* baddeleyite-type hafnium dioxide, C at an interstitial site (C_i), net spin 0 μB at charge +4 and 1 μB at charge +3, in a metastable form at charge +4: HSE06 (remark: one charge is never the lowest (negative U); such energies were too low in their lab check) Eem for electron capture at q = +4 (vertical, if radiative) 1.17 eV, optical ionization energy (vertical) for electron detrapping from charge +3 5.42 eV